Computed values

monoclinic ordered CdSi0.5Ge0.5PBi (space group #5) was studied in hybrid DFT (HSE06), where its energy of mixing from CdGePBi and CdSiPBi in the I212121 structure equals 0.333 meV/atom.